Q: What does HSE06 on r²SCAN geometries give for an In atom (bonded to 5 O; 3.93 Å from the defect) at an O vacancy holding two H (charge +2; as one H on metal and a hydroxyl; the missing O was bonded to 2 In and 1 Zn; nearest metals Zn at 1.9 Å, In at 2.3 Å, In at 2.5 Å, Zn at 2.7 Å and In at 3.4 Å) in indium zinc oxide (amorphous, 5 In per 1 Zn) (remark: such values missed their lab check, which had only other elements; a learned potential made the glass; the sign means little, as η is near 1)?
A: The ¹¹⁵In quadrupole coupling C_Q (eQV_zz/h) is -223 MHz.

Task: estimate the r2SCAN meta-GGA result for an In atom (bonded to 6 O; 3.53 Å from the defect) at an O vacancy holding one H (charge +1; as H on metal; the missing O was bonded to 2 In and 1 Ga; nearest metals Ga at 1.9 Å, In at 2.1 Å, In at 2.7 Å, In at 3.3 Å and In at 3.5 Å) in indium gallium oxide (amorphous, 2 In per 1 Ga) (remark: such values missed their lab check, which had only other elements; a learned potential made the glass).
Answer: ¹¹⁵In quadrupole coupling C_Q (eQV_zz/h) 101 MHz and EFG asymmetry parameter η 0.18